Simulation summary

| crystal | functional | remark | 0 K thermochemical threshold energy [eV] |
|---|---|---|---|
| gas-phase electron-impact dissociative ionization WI + e⁻ → I⁺ + W + 2e⁻ | B2GP-PLYP-D3(BJ)//ωB97X-D3(BJ) | not checked against measurements; includes a large, rough spin-orbit shift; a ground state's spin is unsure | 13.38 |
| gas-phase dissociative ionization e⁻ + SiF3(OMe) → SiF3 + OCH3⁺ (rearranged) + 2 e⁻ | CCSD(T)//ωB97X-D3(BJ) | not checked against measurements | 12.63 |
| gas-phase ion-pair formation e⁻ + BH(NMe2)2 → BH(NMe2)⁺ + NMe2⁻ + e⁻ | CCSD(T)//ωB97X-D3(BJ) | not checked against measurements | 10.68 |
| the gas-phase dissociative electron attachment e⁻ + PtOCl2 → PtOCl⁻ + Cl | PBE0-D3(BJ)//ωB97X-D3(BJ) | not checked against measurements; a ground state's spin is unsure | -1.26 |
| gas-phase dissociative ionization e⁻ + SnMe3(CF3) → SnMe3 + CF3⁺ + 2 e⁻ | B2GP-PLYP-D3(BJ)//ωB97X-D3(BJ) | not checked against measurements | 12.08 |
| the gas-phase dissociative electron attachment e⁻ + CClBrI2 → CBrI2 + Cl⁻ | CCSD(T)//ωB97X-D3(BJ) | not checked against measurements | -0.72 |
| the gas-phase dissociative electron attachment e⁻ + NiO → Ni⁻ + O | r2SCAN-D4//ωB97X-D3(BJ) | not checked against measurements; the double hybrid and the other functionals disagree | 3.31 |
| the gas-phase ion-pair formation e⁻ + RuBr2(CO)2 → RuBr2(CO)⁻ + CO⁺ + e⁻ | B2GP-PLYP-D3(BJ)//ωB97X-D3(BJ) | not checked against measurements | 12.57 |
| the gas-phase ion-pair formation e⁻ + MoCl2(OH) → MoCl(OH)⁺ + Cl⁻ + e⁻ | B2GP-PLYP-D3(BJ)//ωB97X-D3(BJ) | not checked against measurements | 8.47 |
| RuHCl2⁺ formation from gas-phase RuH2Cl2 (e⁻ + RuH2Cl2 → RuHCl2⁺ + H + 2e⁻) | PBE0-D3(BJ)//ωB97X-D3(BJ) | not checked against measurements | 11.99 |
| dissociative attachment process e + AlBrI2 → I + AlBrI⁻ in the gas phase | r2SCAN-D4//ωB97X-D3(BJ) | not checked against measurements | 0.94 |
| the gas-phase dissociative ionization e⁻ + CClBr → CCl + Br⁺ + 2 e⁻ | PBE0-D3(BJ)//ωB97X-D3(BJ) | - | 14.43 |